DFT results

DD-PBE0 on HSE06 geometries gives Ge on Si's site next to Zn on Si's site in diamond cubic Si in Fd-3m (charge +1, spin 3/2, about C3v symmetry, nucleus: Si with 3 Si at 2.34 Å and 1 Zn at 2.44 Å, 2.44 Å from the atom with the most spin, mean of 3 alike) (remark: the ground state is unsure; probably depends on the cell's size; sensitive to the k-mesh) an integrated spin magnetization in the atom's Voronoi volume of 0.202 electrons.